DFT results

AMSET (on r²SCAN's bands) run on In4Ga3P3Se6 in F222, light: sun, lifetime: 1, gap: HSE06, bands: semilocal finished: mobility of electrons in the cell = 312.4 cm²/(V s), mobility of holes in the cell = 35.4 cm²/(V s)
AMSET (on r²SCAN's bands) run on Te2Se in P6_3mc finished: mobility of electrons in the cell = 214.7 cm²/(V s), mobility of holes in the cell = 76.1 cm²/(V s)
AMSET (on r²SCAN's bands) run on LiInSe2 in Pmc2_1 finished: mobility of electrons in the cell = 146.4 cm²/(V s), mobility of holes in the cell = 14.6 cm²/(V s)
AMSET (on r²SCAN's bands) run on Mg3In4Te9 in C2, light: sun, lifetime: 1, gap: HSE06, bands: semilocal finished: mobility of electrons in the cell = 214.1 cm²/(V s), mobility of holes in the cell = 53.2 cm²/(V s)
AMSET (on r²SCAN's bands) run on monazite-type PbCrO4, light: 405, lifetime: 1, gap: G0W0, bands: semilocal finished: mobility of electrons in the cell = 5.7 cm²/(V s), mobility of holes in the cell = 5.0 cm²/(V s)
AMSET (on r²SCAN's bands) run on LiCdZnInTe4 in I-4, light: lamp, lifetime: 1, gap: HSE06, bands: semilocal finished: mobility of electrons in the cell = 280.0 cm²/(V s), mobility of holes in the cell = 39.9 cm²/(V s)
AMSET (on r²SCAN's bands) run on ZnTe in P6_422 finished: mobility of electrons in the cell = 187.4 cm²/(V s), mobility of holes in the cell = 119.3 cm²/(V s)
AMSET (on r²SCAN's bands) run on SbI2Cl in P-1, light: 405, lifetime: 1, gap: HSE06, bands: semilocal finished: mobility of electrons in the cell = 4.8 cm²/(V s), mobility of holes in the cell = 2.0 cm²/(V s)
AMSET (on HSE06's bands) run on AgZn2InSe4 in I-42m, light: sun, lifetime: 1, gap: HSE06, bands: hse06 finished: mobility of electrons in the cell = 544.0 cm²/(V s), mobility of holes in the cell = 47.0 cm²/(V s)
AMSET (on r²SCAN's bands) run on Ga4AlAs5 in I-4 finished: mobility of electrons in the cell = 4366.4 cm²/(V s), mobility of holes in the cell = 289.6 cm²/(V s)
AMSET (on r²SCAN's bands) run on Zn2TeSe in R3m finished: mobility of electrons in the cell = 498.9 cm²/(V s), mobility of holes in the cell = 141.1 cm²/(V s)
AMSET (on r²SCAN's bands) run on famatinite Ga0.75Al0.25As, light: sun, lifetime: 1, gap: HSE06, bands: semilocal finished: mobility of electrons in the cell = 2906.7 cm²/(V s), mobility of holes in the cell = 262.3 cm²/(V s)
AMSET (on r²SCAN's bands) run on Rb7K2Pt2C4I5 in P21/m finished: mobility of electrons in the cell = 16.2 cm²/(V s), mobility of holes in the cell = 8.8 cm²/(V s)
AMSET (on r²SCAN's bands) run on Al2Te5 in C2/m finished: mobility of electrons in the cell = 47.0 cm²/(V s), mobility of holes in the cell = 34.4 cm²/(V s)
AMSET (on r²SCAN's bands) run on TeS2 in C2, light: 520, lifetime: 1, gap: HSE06, bands: semilocal finished: mobility of electrons in the cell = 22.0 cm²/(V s), mobility of holes in the cell = 44.6 cm²/(V s)
AMSET (on r²SCAN's bands) run on CuCd2AlSe4 in I-42m, light: lamp, lifetime: 1, gap: HSE06, bands: semilocal finished: mobility of electrons in the cell = 446.5 cm²/(V s), mobility of holes in the cell = 8.2 cm²/(V s)